Computed values

Within rev-vdW-DF2, CoFCl in P21/m (spins up-down-up-down) is found to have an average nearest-neighbour interatomic distance of 2.122 Å.